crystal; space group; system; theory; average volume per atom [Å^3/atom]
Ag2I3; R-3c; at 8 GPa; PET-MAD-S 1.6 (machine-learned potential); 26.8
Cs2I6PbSn; P4/mmm; -; GGA-PBE; 51.4
GaIn2BAs4; Cm; at 4 GPa; GGA-PBEsol; 21.9
Hg3Pb2S4Se; Imm2; -; PET-OMat-S (machine-learned potential); 31.2